Simulation summary

According to transition-state theory on RPBE with PBEsol's prefactor, Ti adatom at a close-packed Ta(110) step (remark: the same calculation in r2SCAN+rVV10 missed its lab check on barriers; functionals disagree on its spin) has a k_hop,down per path (T = 25 °C) of 2.9e-10 s⁻¹, a k_hop,down per path (T = 100 °C) of 7.8e-06 s⁻¹, a k_hop,down per path (T = 250 °C) of 0.88 s⁻¹ and a k_hop,down per path (T = 400 °C) of 560 s⁻¹.
According to transition-state theory on r2SCAN+rVV10 with PBEsol's prefactor, a single Ti adatom at a B-type step on Ti(0001) (remark: this method missed its lab check on barriers; functionals disagree on its spin) has a k_hop,down per path (T = 25 °C) of 1.7e-09 s⁻¹, a k_hop,down per path (T = 100 °C) of 3e-05 s⁻¹, a k_hop,down per path (T = 250 °C) of 2.1 s⁻¹ and a k_hop,down per path (T = 400 °C) of 1000 s⁻¹.
According to transition-state theory on r2SCAN+rVV10, a single Hf adatom at an A step (with a square microfacet) of Re(0001) (remark: this method missed its lab check on barriers) has a k_hop,down per path (T = 25 °C) of 0.0012 s⁻¹, a k_hop,down per path (T = 100 °C) of 1.3 s⁻¹, a k_hop,down per path (T = 250 °C) of 4000 s⁻¹ and a k_hop,down per path (T = 400 °C) of 340000 s⁻¹.
At the transition-state theory on r2SCAN+rVV10 level, an isolated Al adatom at the B-type step (triangular microfacet) on Ag(111) (remark: this method missed its lab check on barriers; the adatom is metastable, as it's lower once it enters or rearranges the surface) shows a k_hop,down per path (T = 25 °C) of 180000 s⁻¹, a k_hop,down per path (T = 100 °C) of 5.2e+06 s⁻¹, a k_hop,down per path (T = 250 °C) of 2.4e+08 s⁻¹ and a k_hop,down per path (T = 400 °C) of 2e+09 s⁻¹.
At the transition-state theory on r2SCAN+rVV10 with PBEsol's prefactor level, an isolated Mn adatom at the B-type step (triangular microfacet) on Ru(0001) (remark: this method missed its lab check on barriers; the program warned about an electronic state; the slab's magnetism may be an artefact) shows a k_hop,down per path (T = 25 °C) of 12 s⁻¹, a k_hop,down per path (T = 100 °C) of 2200 s⁻¹, a k_hop,down per path (T = 250 °C) of 860000 s⁻¹ and a k_hop,down per path (T = 400 °C) of 2.4e+07 s⁻¹.